A hydroxyl's O at interstitial H (charge -1; with two electrons trapped on metals) in amorphous In-Ga-Zn-O (In:Ga:Zn = 2:1:3) was studied in HSE06 ΔSCF on r²SCAN geometries (remark: a learned potential made the glass; without the cell's charged background, about 0.2 eV higher per unit of positive charge; most sites may ionize in a larger cell; most sites include a lasting rearrangement of the glass; most sites are probably less stable than at charge +1), where its O 1s BE shift vs. the defect-free film's O mean (average of 8 sites) equals 0.80 eV, its lowest O 1s core-level shift among 8 sites, relative to the mean O 1s binding energy of the defect-free film equals -0.12 eV and its O 1s core-level binding energy shift relative to the O average in the defect-free film (maximum over 8 sites) equals 1.36 eV. Within r²SCAN-D4//ωB97X-D3(BJ), the electron-impact fragmentation of P(OH)2 gas into the positive ion P(OH)⁺ and the negative ion OH⁻ (remark: not checked against measurements) is found to have a 0 K thermochemical threshold energy of 10.94 eV. MoO2Cl2 adsorbed on a full inhibitor layer of (dimethylamino)trimethylsilane (bound by SiMe3(NMe2) → SiC3H9* + C2H6N*; 0.7 per nm²) on dried amorphous SiO2, with strained, exposed Si and 1.4 free OH per nm² (1.45 nm² cell, gas at 10 Pa) was studied in transition-state theory on HSE06-D3(BJ)//r²SCAN+rVV10 (remark: not checked against measurements; one patch of a glass that a learned potential made; the slab has a lower form; with estimated vibrations), where its log10 θ_mol,eq (fractional, non-reactive) at 400 °C equals -5.7. solid Sn(C6H10NS2)2(C4H9)2 (C6H10NS2 has SMILES S=C([S-])N1CCCCC1, C4H9 has SMILES [CH2-]CCC) (2 formula units per primitive cell of the C2/c molecular crystal) was studied in r²SCAN-D4//rev-vdW-DF2 (remark: the same calculation in rev-vdW-DF2 missed its lab check on differences between like compounds), where its static sublimation energy without vibrational contributions equals 165.0 kJ/mol, its molar enthalpy of sublimation at T = 298 K, taken as the electronic sublimation energy minus 2RT equals 160.1 kJ/mol and its ΔE_disp (D4 part of the static sublimation energy) equals 100.8 kJ/mol. F on O's site next to a vacancy of Al in α-Al2O3 [R-3c] (in its lowest form at each charge) was studied in HSEsol (remark: the supercell may bias an open shell's anisotropy; not checked against measurements), where its lowest principal value of the force dipole tensor at defect charge q = 0 (positive when it dilates the crystal) equals 3.2 eV, its second-largest principal component of the elastic dipole tensor for charge state 0 (positive if the defect expands the lattice) equals 6.4 eV and its maximum eigenvalue of the elastic dipole tensor P_ij for q = 0 (positive = expansive) equals 7.9 eV. A complex of N at the O position and a vacancy on the Zn sublattice in monoclinic ZnGaInO4 [P2/m, No. 10] (Ga and Zn ordered in rows, charge -2, spin 1/2, on the O site with 2 Ga and 2 Zn at a mean 2.03 Å, about Cs symmetry, nucleus: In with 6 O at 2.14 to 2.23 Å, 3.1 Å from the atom with the most spin) was studied in hybrid DFT (HSE06) (remark: the isotropic part lacks core polarization), where its smallest-magnitude principal component of the indium-115 hyperfine interaction equals -41.1 MHz, its intermediate-magnitude principal value of the ¹¹⁵In hyperfine tensor equals -41.8 MHz and its largest-magnitude principal value of the ¹¹⁵In hyperfine tensor equals -42.0 MHz. Within r²SCAN on r²SCAN+rVV10 geometries, a surface Ru atom (bonded to 9 Ru, and to O of the adsorbate; level with the adsorbate-free surface's top heavy atom; one of 5 alike) beside reacted RuO4 (split into O2Ru (on Ru) and 2 × O (on Ru)) on adsorbate-free Ru (0001) facet (adsorbed at an areal density of 0.99/nm²) (remark: other products may be lower) is found to have a Bader atomic charge q(Ru) in the electronic ground state of 0.25 e, a final-state partial charge on Ru from Bader analysis, including the charge of the core hole of -0.06 e and an initial-state Ru 3d5/2 CLS range over like atoms (max − min) of 0.14 eV. Within rev-vdW-DF2, the band of the Si-Si stretch of SiH3 bonded to Si (mixed with the motion of the slab's own bonds; one mode per cell) at the reacting site after the step SiH4(g) → SiH3* + H* (at two bonded surface atoms (bare Si and bare Si)) on otherwise H-covered Si(110) (1.3 nm² cell) (remark: not checked against measurements; the product may have lower forms; less sure, as it couples to atoms that were held) is found to have an integrated IR absorption intensity per cell, polarised along the surface normal of 0.1 km/mol. Within RPBE//rev-vdW-DF2, the reaction TiCl4* + SiH3* → TiCl3* + SiH3Cl* on Si-terminated C49-TiSi2(021) (axes a < c < b) (remark: this method puts whole depositions too far uphill; the surface itself rearranges) is found to have a Δ_rE for separately adsorbed species of 0.68 eV. a free-standing HfO2 slab (parent phase: monoclinic P21/c, orientation: (-111), cation layers: 2) (H2O uptake: 4 per 44 Å² per face) was studied in HSE06 on r²SCAN+rVV10 geometries (remark: this method missed its lab check; some molecules are loosely bound and turn easily; sensitive to the arrangement of H; the k-mesh can miss a band edge), where its ionization energy (IE) from the bulk VBM to the mean vacuum level of the two faces equals 6.07 eV. the aqueous cleavage of the B-O bond of B(OH)F-OSi(OH)3 (a cluster model of borosilicate glass) by water (3 further explicit waters, in pure water, associative path) was studied in B3LYP-D4/C-PCM (remark: this method missed its lab check), where its free energy difference at 25 °C between the two points that fix the ωB97M-V barrier (upper minus lower) equals 24.6 kJ/mol. Within PBE0-D3(BJ), the gas-phase reaction RuF5 → RuF4 + F is found to have a d(Ru-F) to the leaving ligand in the reactant of 1.827 Å, a Σ(Wiberg-Mayer bond orders) to the leaving ligand of 0.72, a k_rel (relaxed force constant) of the bond undergoing dissociation of 465 N/m, a net charge on the dissociating ligand in the undissociated reactant from Bader analysis of -0.52 e and an electronic dissociation energy with fragments kept at their geometries in the reactant of 370 kJ/mol. Within a collision-limit estimate on CCSD(T)//PBE0-D3(BJ), the gas-phase reaction In(NEtMe)3 → In(NEtMe)2 + NEtMe (remark: not checked against measurements) is found to have a log10 of the upper-bound first-order rate constant (s⁻¹) in the high-pressure limit at 200 °C of -5.5, a log10 of the upper-bound first-order rate constant (s⁻¹) in the high-pressure limit at 300 °C of -1.0 and a log10 of the upper-bound first-order rate constant (s⁻¹) in the high-pressure limit at 400 °C of 2.2. Within PBE0-D3(BJ)//ωB97X-D3(BJ), gaseous TaCl2(OH) (name: dichloro(hydroxo)tantalum) (remark: not checked against measurements) is found to have a VDE (anion) of 1.35 eV. oxygen-doped wurtzite Al0.75Sc0.25N (6.25% of the anion sites) with 2.08% compensating cation vacancies ((0001) film, +1% biaxial strain, one Al35Sc12N45O3 SQS) was studied in r²SCAN+rVV10 (remark: this method missed its lab check), where its electronic dielectric constant in the basal plane equals 4.68 and its optical dielectric constant along the c-axis equals 4.84.